Calculated properties

| formula | system | functional | remark | trap level E_t − E_v (2+/+) [eV] | trap level E_t − E_v (+/0) [eV] |
|---|---|---|---|---|---|
| an extra Al atom in organosilicate glass (SiCOH) with two methyl groups to three Si | mean over cells' lowest sites | PBEsol on r²SCAN geometries | not checked against measurements; the glass is a bond-switching model | 0.22 | 4.31 |